Simulation summary

With r2SCAN, we obtain for Mo4BSi(101) (P4/mcc, no. 124) (5.5-Å-thick slab) a mean distance to the nearest neighbour of 2.319 Å, a distance between the film's outermost nuclei of 4.374 Å and a shortest distance between two atoms of 2.103 Å.
With HSE06, we obtain for Sb at the Si position (5-fold site) in ZrNi2Si3 (C2/m, no. 12) (1 in every 24 substituted) a substitution energy of 1.0 eV.